Computed values

## c-Si, Fe_Si center, in its lowest form at each charge
DFT-HSE06 results
formation energy change ΔE_form at the VBM for defect charge +1 and a -1.5% hydrostatic change in cell volume: 17 meV
formation energy change ΔE_form at the VBM for defect charge +1 and a +1.5% hydrostatic change in cell volume: -20 meV
change in defect formation energy at -2% biaxial strain in the (001) plane, most favorable orientation, charge state +1, Fermi level at the VBM: -134 meV
strain-induced shift in formation energy for the lowest-energy defect orientation, uniaxial stress along [110], -1% strain, q = +1, EF = E_VBM: 29 meV
strain-induced shift in formation energy for the lowest-energy defect orientation, uniaxial stress along [110], +1% strain, q = +1, EF = E_VBM: -25 meV

## w-AlN, Zn_Al center, in its lowest form at each charge
DFT-HSE06 results
remark: not checked against measurements
formation energy change ΔE_form at the VBM for defect charge -1 and a -1.5% hydrostatic change in cell volume: 83 meV
formation energy change ΔE_form at the VBM for defect charge -1 and a +1.5% hydrostatic change in cell volume: -83 meV
strain-induced shift in formation energy under -2% in-plane biaxial strain on (001), q = -1, EF = E_VBM: 325 meV
strain-induced shift in formation energy under +2% in-plane biaxial strain on (001), q = -1, EF = E_VBM: -353 meV
strain-induced shift in formation energy for the lowest-energy defect orientation, uniaxial stress along [100], -1% strain, q = -1, EF = E_VBM: 63 meV
strain-induced shift in formation energy for the lowest-energy defect orientation, uniaxial stress along [100], +1% strain, q = -1, EF = E_VBM: -65 meV

## α-GaN, P_N center, in its lowest form at each charge
DFT-HSE06 results
remark: not checked against measurements
formation energy relative to the unstrained crystal at -1.5% hydrostatic volume strain, defect charge 0: 274 meV
formation energy relative to the unstrained crystal at +1.5% hydrostatic volume strain, defect charge 0: -266 meV
formation energy at -2% (001) biaxial strain relative to the unstrained crystal, q = 0: 540 meV
formation energy at +2% (001) biaxial strain relative to the unstrained crystal, q = 0: -513 meV
strain-induced shift in formation energy for the lowest-energy defect orientation, uniaxial stress along [100], -1% strain, q = 0: 89 meV
strain-induced shift in formation energy for the lowest-energy defect orientation, uniaxial stress along [100], +1% strain, q = 0: -90 meV

## anatase TiO2, Al_Ti center, in its lowest form at each charge
DFT-HSE06 results
remark: not checked against measurements
formation energy change ΔE_form at the VBM for defect charge -1 and a -1.5% hydrostatic change in cell volume: -69 meV
strain-induced shift in formation energy under -2% in-plane biaxial strain on (001), q = -1, EF = E_VBM: 30 meV
formation energy change ΔE_form at the VBM for defect charge -1 (uniaxial stress ∥ [100], -1% strain): 9 meV

## rocksalt MgO, P_O center, in its lowest form at each charge
DFT-HSE06 results
remark: not checked against measurements
formation energy change ΔE_form at the VBM for defect charge -1 and a -1.5% hydrostatic change in cell volume: 392 meV
formation energy change ΔE_form at the VBM for defect charge -1 and a +1.5% hydrostatic change in cell volume: -383 meV
change in defect formation energy at -2% biaxial strain in the (001) plane, most favorable orientation, charge state -1, Fermi level at the VBM: 694 meV
change in defect formation energy at +2% biaxial strain in the (001) plane, most favorable orientation, charge state -1, Fermi level at the VBM: -692 meV
strain-induced shift in formation energy for the lowest-energy defect orientation, uniaxial stress along [110], -1% strain, q = -1, EF = E_VBM: 136 meV
strain-induced shift in formation energy for the lowest-energy defect orientation, uniaxial stress along [110], +1% strain, q = -1, EF = E_VBM: -212 meV

## InGaZnO4 (P2/m), W_In-Va_In, with its cations ordered, in its lowest form at each charge
DFT-HSE06 results
remark: the supercell may bias an open shell's anisotropy; not checked against measurements
formation energy change ΔE_form at the VBM for defect charge +1 and a -1.5% hydrostatic change in cell volume: 38 meV
formation energy change ΔE_form at the VBM for defect charge +1 and a +1.5% hydrostatic change in cell volume: -57 meV
strain-induced shift in formation energy under -2% in-plane biaxial strain on (001), q = +1, EF = E_VBM: -511 meV
strain-induced shift in formation energy under +2% in-plane biaxial strain on (001), q = +1, EF = E_VBM: 390 meV
formation energy change ΔE_form at the VBM for defect charge +1 (uniaxial stress ∥ [100], -1% strain): -70 meV
formation energy change ΔE_form at the VBM for defect charge +1 (uniaxial stress ∥ [100], +1% strain): 60 meV

## monoclinic Ga2O3, C_O-F_O, in its lowest form at each charge
DFT-HSE06 results
remark: not checked against measurements
formation energy change ΔE_form at the VBM for defect charge +1 and a -1.5% hydrostatic change in cell volume: 128 meV
formation energy change ΔE_form at the VBM for defect charge +1 and a +1.5% hydrostatic change in cell volume: -129 meV
strain-induced shift in formation energy under -2% in-plane biaxial strain on (001), q = +1, EF = E_VBM: 571 meV
strain-induced shift in formation energy under +2% in-plane biaxial strain on (001), q = +1, EF = E_VBM: -459 meV
formation energy change ΔE_form at the VBM for defect charge +1 (uniaxial stress ∥ [100], -1% strain): 92 meV
formation energy change ΔE_form at the VBM for defect charge +1 (uniaxial stress ∥ [100], +1% strain): -86 meV

## c-In2O3, Fe_In center, in its lowest form at each charge
DFT-HSE06 results
remark: the supercell may bias an open shell's anisotropy; not checked against measurements
formation energy relative to the unstrained crystal at -1.5% hydrostatic volume strain, defect charge 0: -112 meV
formation energy relative to the unstrained crystal at +1.5% hydrostatic volume strain, defect charge 0: 107 meV
ΔEf at -2% biaxial strain in the (001) plane, lowest-energy defect orientation, q = 0: -157 meV
ΔEf at +2% biaxial strain in the (001) plane, lowest-energy defect orientation, q = 0: 142 meV
strain-induced shift in formation energy for the lowest-energy defect orientation, uniaxial stress along [110], -1% strain, q = 0: -33 meV
strain-induced shift in formation energy for the lowest-energy defect orientation, uniaxial stress along [110], +1% strain, q = 0: 16 meV

## alpha-aluminium oxide (R-3c, No. 167), bismuth substituting for aluminum, most stable configuration of each charge state
DFT-HSE06 results
remark: not checked against measurements
formation energy change ΔE_form at the VBM for defect charge +2 and a -1.5% hydrostatic change in cell volume: 330 meV
formation energy change ΔE_form at the VBM for defect charge +2 and a +1.5% hydrostatic change in cell volume: -321 meV
strain-induced shift in formation energy under -2% in-plane biaxial strain on (001), q = +2, EF = E_VBM: 856 meV
strain-induced shift in formation energy under +2% in-plane biaxial strain on (001), q = +2, EF = E_VBM: -382 meV
formation energy change ΔE_form at the VBM for defect charge +2 (uniaxial stress ∥ [100], -1% strain): 149 meV
formation energy change ΔE_form at the VBM for defect charge +2 (uniaxial stress ∥ [100], +1% strain): -69 meV

## 4H-SiC, Mo_Si center, in its lowest form at each charge
DFT-HSE06 results
remark: not checked against measurements
formation energy change ΔE_form at the VBM for defect charge +2 and a -1.5% hydrostatic change in cell volume: 111 meV
formation energy change ΔE_form at the VBM for defect charge +2 and a +1.5% hydrostatic change in cell volume: -107 meV
strain-induced shift in formation energy under -2% in-plane biaxial strain on (001), q = +2, EF = E_VBM: 445 meV
strain-induced shift in formation energy under +2% in-plane biaxial strain on (001), q = +2, EF = E_VBM: -126 meV
strain-induced shift in formation energy for the lowest-energy defect orientation, uniaxial stress along [100], -1% strain, q = +2, EF = E_VBM: 190 meV
strain-induced shift in formation energy for the lowest-energy defect orientation, uniaxial stress along [100], +1% strain, q = +2, EF = E_VBM: 9 meV

## Cu2O (Pn-3m), Mg on Cu's site, in its lowest form at each charge
DFT-HSE06 results
remark: not checked against measurements
formation energy change ΔE_form at the VBM for defect charge +1 and a -1.5% hydrostatic change in cell volume: -114 meV
formation energy change ΔE_form at the VBM for defect charge +1 and a +1.5% hydrostatic change in cell volume: 92 meV
change in defect formation energy at -2% biaxial strain in the (001) plane, most favorable orientation, charge state +1, Fermi level at the VBM: -64 meV
change in defect formation energy at +2% biaxial strain in the (001) plane, most favorable orientation, charge state +1, Fermi level at the VBM: 102 meV
strain-induced shift in formation energy for the lowest-energy defect orientation, uniaxial stress along [110], -1% strain, q = +1, EF = E_VBM: -8 meV
strain-induced shift in formation energy for the lowest-energy defect orientation, uniaxial stress along [110], +1% strain, q = +1, EF = E_VBM: 18 meV

## rock-salt TiN (Fm-3m), F on N's site
DFT-PBEsol results
remark: not checked against measurements
ΔEf at a hydrostatic volume change ΔV/V0 = -1.5%: 119 meV
ΔEf at a hydrostatic volume change ΔV/V0 = +1.5%: -123 meV
change in defect formation energy at -2% biaxial strain in the (001) plane: 248 meV
change in defect formation energy at +2% biaxial strain in the (001) plane: -269 meV
formation energy change ΔE_form (uniaxial stress ∥ [100], -1% strain): 54 meV
formation energy change ΔE_form (uniaxial stress ∥ [100], +1% strain): -54 meV

## monoclinic HfO2 (P2_1/c), Va_O center, in its lowest form at each charge
DFT-HSE06 results
remark: not checked against measurements
formation energy change ΔE_form at the VBM for defect charge +2 and a -1.5% hydrostatic change in cell volume: -2 meV
formation energy change ΔE_form at the VBM for defect charge +2 and a +1.5% hydrostatic change in cell volume: -26 meV
strain-induced shift in formation energy under -2% in-plane biaxial strain on (001), q = +2, EF = E_VBM: -178 meV
strain-induced shift in formation energy under +2% in-plane biaxial strain on (001), q = +2, EF = E_VBM: -1 meV
formation energy change ΔE_form at the VBM for defect charge +2 (uniaxial stress ∥ [100], -1% strain): -47 meV
formation energy change ΔE_form at the VBM for defect charge +2 (uniaxial stress ∥ [100], +1% strain): 39 meV

## monoclinic ZrO2 (P2_1/c), Ge_Zr-Va_O, in its lowest form at each charge
DFT-HSE06 results
remark: the supercell may bias an open shell's anisotropy; not checked against measurements
formation energy change ΔE_form at the VBM for defect charge -1 and a -1.5% hydrostatic change in cell volume: 71 meV
formation energy change ΔE_form at the VBM for defect charge -1 and a +1.5% hydrostatic change in cell volume: -60 meV
strain-induced shift in formation energy under -2% in-plane biaxial strain on (001), q = -1, EF = E_VBM: 121 meV
strain-induced shift in formation energy under +2% in-plane biaxial strain on (001), q = -1, EF = E_VBM: -192 meV
formation energy change ΔE_form at the VBM for defect charge -1 (uniaxial stress ∥ [100], -1% strain): 64 meV
formation energy change ΔE_form at the VBM for defect charge -1 (uniaxial stress ∥ [100], +1% strain): -68 meV

## low quartz (SiO2), C_Si center, in its lowest form at each charge
DFT-HSE06 results
remark: not checked against measurements
formation energy relative to the unstrained crystal at -1.5% hydrostatic volume strain, defect charge 0: -109 meV
formation energy relative to the unstrained crystal at +1.5% hydrostatic volume strain, defect charge 0: 112 meV
formation energy at -2% (001) biaxial strain relative to the unstrained crystal, q = 0: -251 meV
formation energy at +2% (001) biaxial strain relative to the unstrained crystal, q = 0: 268 meV
strain-induced shift in formation energy for the lowest-energy defect orientation, uniaxial stress along [100], -1% strain, q = 0: -75 meV
strain-induced shift in formation energy for the lowest-energy defect orientation, uniaxial stress along [100], +1% strain, q = 0: 32 meV

## beta-Si3N4 (P6_3/m), Mg_Si center, in its lowest form at each charge
DFT-HSE06 results
remark: the supercell may bias an open shell's anisotropy; not checked against measurements
formation energy change ΔE_form at the VBM for defect charge -1 and a -1.5% hydrostatic change in cell volume: 239 meV
formation energy change ΔE_form at the VBM for defect charge -1 and a +1.5% hydrostatic change in cell volume: -241 meV
strain-induced shift in formation energy under -2% in-plane biaxial strain on (001), q = -1, EF = E_VBM: 472 meV
strain-induced shift in formation energy under +2% in-plane biaxial strain on (001), q = -1, EF = E_VBM: -559 meV
strain-induced shift in formation energy for the lowest-energy defect orientation, uniaxial stress along [100], -1% strain, q = -1, EF = E_VBM: 16 meV
strain-induced shift in formation energy for the lowest-energy defect orientation, uniaxial stress along [100], +1% strain, q = -1, EF = E_VBM: -121 meV

## B2 RuAl (Pm-3m), Be_Ru center
DFT-PBEsol results
remark: not checked against measurements
ΔEf at a hydrostatic volume change ΔV/V0 = -1.5%: -34 meV
ΔEf at a hydrostatic volume change ΔV/V0 = +1.5%: 26 meV
change in defect formation energy at -2% biaxial strain in the (001) plane: -88 meV
change in defect formation energy at +2% biaxial strain in the (001) plane: 2 meV
formation energy change ΔE_form (uniaxial stress ∥ [100], -1% strain): -12 meV
formation energy change ΔE_form (uniaxial stress ∥ [100], +1% strain): 3 meV

## HfZrO4 (Pc), Ti on Hf's site, an ordered alloy, in its lowest form at each charge
DFT-HSE06 results
remark: not checked against measurements
formation energy relative to the unstrained crystal at -1.5% hydrostatic volume strain, defect charge 0: -85 meV
formation energy relative to the unstrained crystal at +1.5% hydrostatic volume strain, defect charge 0: 56 meV
formation energy at -2% (001) biaxial strain relative to the unstrained crystal, q = 0: -202 meV
formation energy at +2% (001) biaxial strain relative to the unstrained crystal, q = 0: 32 meV
formation energy change ΔE_form of the defect in charge state 0 (uniaxial stress ∥ [100], -1% strain): -9 meV
formation energy change ΔE_form of the defect in charge state 0 (uniaxial stress ∥ [100], +1% strain): -9 meV

## Pt (Fm-3m), Zn on Pt's site
DFT-PBEsol results
remark: this method missed its lab check
ΔEf at a hydrostatic volume change ΔV/V0 = -1.5%: -53 meV
ΔEf at a hydrostatic volume change ΔV/V0 = +1.5%: 46 meV
change in defect formation energy at -2% biaxial strain in the (111) plane: -48 meV
change in defect formation energy at +2% biaxial strain in the (111) plane: 62 meV
formation energy change ΔE_form (uniaxial stress ∥ [100], -1% strain): -6 meV
formation energy change ΔE_form (uniaxial stress ∥ [100], +1% strain): 5 meV

## zincblende AlAs, Si_Al center, in its lowest form at each charge
DFT-HSE06 results
remark: not checked against measurements
formation energy change ΔE_form at the VBM for defect charge +1 and a -1.5% hydrostatic change in cell volume: -30 meV
formation energy change ΔE_form at the VBM for defect charge +1 and a +1.5% hydrostatic change in cell volume: 30 meV
strain-induced shift in formation energy under -2% in-plane biaxial strain on (001), q = +1, EF = E_VBM: 34 meV
strain-induced shift in formation energy under +2% in-plane biaxial strain on (001), q = +1, EF = E_VBM: 170 meV
formation energy change ΔE_form at the VBM for defect charge +1 (uniaxial stress ∥ [110], -1% strain): 51 meV
formation energy change ΔE_form at the VBM for defect charge +1 (uniaxial stress ∥ [110], +1% strain): 42 meV

## zincblende Si0.5Ge0.5, Va_Si center, an ordered alloy, in its lowest form at each charge
DFT-HSE06 results
remark: the spin is unsure; not checked against measurements
formation energy relative to the unstrained crystal at -1.5% hydrostatic volume strain, defect charge 0: -158 meV
formation energy relative to the unstrained crystal at +1.5% hydrostatic volume strain, defect charge 0: 131 meV
ΔEf at -2% biaxial strain in the (001) plane, lowest-energy defect orientation, q = 0: -766 meV
ΔEf at +2% biaxial strain in the (001) plane, lowest-energy defect orientation, q = 0: 7 meV
strain-induced shift in formation energy for the lowest-energy defect orientation, uniaxial stress along [110], -1% strain, q = 0: -168 meV
strain-induced shift in formation energy for the lowest-energy defect orientation, uniaxial stress along [110], +1% strain, q = 0: 4 meV

## hexagonal La2O3 (P-3m1), Al_La-H_i, in its lowest form at each charge
DFT-HSE06 results
remark: not checked against measurements
formation energy change ΔE_form at the VBM for defect charge +1 and a -1.5% hydrostatic change in cell volume: -12 meV
formation energy change ΔE_form at the VBM for defect charge +1 and a +1.5% hydrostatic change in cell volume: -4 meV
strain-induced shift in formation energy under -2% in-plane biaxial strain on (001), q = +1, EF = E_VBM: -439 meV
strain-induced shift in formation energy under +2% in-plane biaxial strain on (001), q = +1, EF = E_VBM: 361 meV
strain-induced shift in formation energy for the lowest-energy defect orientation, uniaxial stress along [100], -1% strain, q = +1, EF = E_VBM: -23 meV
strain-induced shift in formation energy for the lowest-energy defect orientation, uniaxial stress along [100], +1% strain, q = +1, EF = E_VBM: 8 meV

## hcp Ru (P63/mmc), Mg on Ru's site
DFT-PBEsol results
remark: this method missed its lab check
ΔEf at a hydrostatic volume change ΔV/V0 = -1.5%: 73 meV
ΔEf at a hydrostatic volume change ΔV/V0 = +1.5%: -81 meV
change in defect formation energy at -2% biaxial strain in the (001) plane: 42 meV
change in defect formation energy at +2% biaxial strain in the (001) plane: -92 meV
formation energy change ΔE_form (uniaxial stress ∥ [100], -1% strain): 6 meV
formation energy change ΔE_form (uniaxial stress ∥ [100], +1% strain): -16 meV

## wurtzite ZnO (P63mc), Li on Zn's site next to interstitial H, in its lowest form at each charge
DFT-HSE06 results
remark: not checked against measurements
formation energy relative to the unstrained crystal at -1.5% hydrostatic volume strain, defect charge 0: 25 meV
formation energy relative to the unstrained crystal at +1.5% hydrostatic volume strain, defect charge 0: -32 meV
formation energy at -2% (001) biaxial strain relative to the unstrained crystal, q = 0: 3 meV
formation energy at +2% (001) biaxial strain relative to the unstrained crystal, q = 0: -24 meV
formation energy change ΔE_form of the defect in charge state 0 (uniaxial stress ∥ [100], -1% strain): 1 meV
formation energy change ΔE_form of the defect in charge state 0 (uniaxial stress ∥ [100], +1% strain): -3 meV

## bromellite (BeO), F_O-H_i, in its lowest form at each charge
DFT-HSE06 results
remark: not checked against measurements
formation energy change ΔE_form at the VBM for defect charge -2 and a -1.5% hydrostatic change in cell volume: 327 meV
formation energy change ΔE_form at the VBM for defect charge -2 and a +1.5% hydrostatic change in cell volume: -326 meV
strain-induced shift in formation energy under -2% in-plane biaxial strain on (001), q = -2, EF = E_VBM: 252 meV
strain-induced shift in formation energy under +2% in-plane biaxial strain on (001), q = -2, EF = E_VBM: -583 meV
strain-induced shift in formation energy for the lowest-energy defect orientation, uniaxial stress along [100], -1% strain, q = -2, EF = E_VBM: 56 meV
strain-induced shift in formation energy for the lowest-energy defect orientation, uniaxial stress along [100], +1% strain, q = -2, EF = E_VBM: -111 meV

## L12 Al3Sc (Pm-3m), Va_Al center
DFT-PBEsol results
remark: not checked against measurements
ΔEf at a hydrostatic volume change ΔV/V0 = -1.5%: -14 meV
ΔEf at a hydrostatic volume change ΔV/V0 = +1.5%: 10 meV
formation energy relative to the unstrained crystal at -2% biaxial strain in the (001) plane, most stable orientation: -77 meV
formation energy relative to the unstrained crystal at +2% biaxial strain in the (001) plane, most stable orientation: -5 meV
E_form(ε = -1%) − E_form(ε = 0), uniaxial σ ∥ [100], lowest-energy orientation: -13 meV
E_form(ε = +1%) − E_form(ε = 0), uniaxial σ ∥ [100], lowest-energy orientation: -7 meV